formula; system; functional; remark; result
amorphous TiO2; reaction Ti-O + H2 → Ti-H + H-O of one molecule with one Ti-O bond, at one 1.92 Å bond picked as typical, with the attacked Ti bonded to 6 O, and the leaving O to 3 Ti at angles of 97° and 155° to the bond, with the molecule beside it, before it reacts; r2SCAN+rVV10; "a learned potential made the glass; other bonds change too"; "Bader charge of the attacked Ti 2.30 e; Bader charge of the leaving O -1.18 e; Bader charge of the molecule's attacking H 0.06 e; Bader charge of the transferred H -0.06 e"
amorphous TiSi2O6; reaction Ti-O + H2O → Ti-OH + H-O of one molecule with one Ti-O bond, at one 1.81 Å bond picked as typical, with the attacked Ti bonded to 4 O, and the leaving O to 1 Si and 1 Ti at an angle of 155° to the bond, with the molecule beside it, before it reacts; r2SCAN+rVV10; "a learned potential made the glass; other bonds change too"; "Bader charge of the attacked Ti 2.36 e; Bader charge of the leaving O -1.38 e; Bader charge of the molecule's O -1.30 e; Bader charge of the transferred H 0.68 e"
amorphous phase of SrTiO3; reaction Ti-O + H2O → Ti-OH + H-O of one molecule with one Ti-O bond, at one 1.87 Å bond picked as typical, with the attacked Ti bonded to 4 O, and the leaving O to 2 Ti and 2 Sr at angles of 89°, 91° and 136° to the bond, before the molecule comes; r2SCAN+rVV10; a learned potential made the glass; "Bader charge of the attacked Ti 2.14 e; Bader charge of the leaving O -1.27 e"